With r2SCAN+rVV10 with HSE06 band edges, we obtain for Fm-3m La(100) on Pbam Bi2Al4O9(010) (remark: this method failed a lab check: a barrier's change between two metals on one substrate) an electron barrier of -0.09 eV and a hole barrier of 3.95 eV. With r2SCAN with HSE06 band edges, we obtain for Hf2Si on Si(001), with segregated Sn (remark: this method failed its lab check) an electron barrier of 0.33 eV and a hole barrier of 0.79 eV.